DFT results

According to r2SCAN meta-GGA, tetragonal YNiRu₂C in P4/mmm has an interband ε2 at 0.5 eV of 21, an interband ε2 at 0.75 eV of 18, an interband ε2 at 1 eV of 26, an interband ε2 at 1.25 eV of 26, an interband ε2 at 1.5 eV of 26 and an interband ε2 at 2 eV of 21. At the r2SCAN meta-GGA level, tetragonal RhPt₃ in P4/mmm shows an interband ε2 at 0.5 eV of 166, an interband ε2 at 0.75 eV of 101, an interband ε2 at 1 eV of 61, an interband ε2 at 1.25 eV of 42, an interband ε2 at 1.5 eV of 33 and an interband ε2 at 2 eV of 24. According to r2SCAN meta-GGA, WNiB2 in Pnma has an interband ε2 at 0.5 eV of 69, an interband ε2 at 0.75 eV of 45, an interband ε2 at 1 eV of 34, an interband ε2 at 1.25 eV of 32, an interband ε2 at 1.5 eV of 32 and an interband ε2 at 2 eV of 21. At the r2SCAN meta-GGA level, Sc5Pd6Cu in Immm shows an interband ε2 at 0.5 eV of 99, an interband ε2 at 0.75 eV of 48, an interband ε2 at 1 eV of 21, an interband ε2 at 1.25 eV of 12, an interband ε2 at 1.5 eV of 7.9 and an interband ε2 at 2 eV of 6.3.